Simulation summary

Within HSE06, As on Si's site next to C on O's site in alpha-quartz SiO2 (P3221) (charge 0, spin 1/2, about C1 symmetry, nucleus: O with 2 Si at 1.60 to 1.61 Å, 2.87 Å from the atom with the most spin) is found to have a principal ¹⁷O hyperfine value (smallest in size) of -0.67 MHz, a principal ¹⁷O hyperfine value (middle in size) of -0.72 MHz, a principal ¹⁷O hyperfine value (largest in size) of -10.6 MHz and a core-polarization part of the isotropic ¹⁷O hyperfine coupling of 2.48 MHz. Within HSE06, Au incorporated on the Hf sublattice (Au(Hf)) in monoclinic HfO₂ (charge 0, spin 1/2, about C1 symmetry, nucleus: O with 2 Hf at 2.07 to 2.10 Å and 1 O at 2.36 Å, with the most spin) (remark: this charge is never the stable one) is found to have a principal ¹⁷O hyperfine value (smallest in size) of 71.8 MHz, a principal ¹⁷O hyperfine value (middle in size) of 74.0 MHz, a principal ¹⁷O hyperfine value (largest in size) of -283 MHz and a core-polarization part of the isotropic ¹⁷O hyperfine coupling of 102 MHz.